Computed values

Crystal; Space group; Case; Theory; Remark; Surface energy per unit area [J/m^2]
iron palladium (11-20) surface; R-3m; 9.5 Å thick; MACE-MPA-0 (machine-learned potential); -; 1.69
ordered Ge0.5Si0.5O2 (010) surface; P21/c; 4.4 Å thick; DFT (PBE); -; 0.80
2H-CuScO2; P63/mmc; (11-20) surface, 4.9 Å film; PET-OMAD-S (machine-learned potential); -; 1.20
orthorhombic Ni3Sn2 (001) surface; -; 8.2 Å thick; PW91; doubtful: it includes the strain energy of another functional's geometry; 1.30
TaNbC (11-20) surface; P3m1; 6.2 Å thick; DFT (PBEsol); -; 3.65
orthorhombic magnesium silicon nitride (010) surface; Pna21; 13.0 Å thick; LAK; doubtful: it includes the strain energy of another functional's geometry; 2.09
IrPtGeSi (100) surface; Pmn21; 5.4 Å thick; optB88-vdW; doubtful: it includes the strain energy of another functional's geometry; 1.72
ordered CdS0.5Se0.5 (11-20) surface; R-3m; 5.9 Å thick; DFT (PBE); -; 0.62